Calculated properties

Task: estimate the r2SCAN+rVV10 result for InMe3 adsorbed on bare diamond(100), with symmetric dimers (2×1) (coverage 0.99 per nm², reacted: split into InCH3 (on C) and 2 × CH3 (on C), 2 In-C bonds opened).
Answer: minimum In-C distance between adsorbate In and surface C 2.26 angstrom and minimum C_ads–C_surf bond length 1.53 angstrom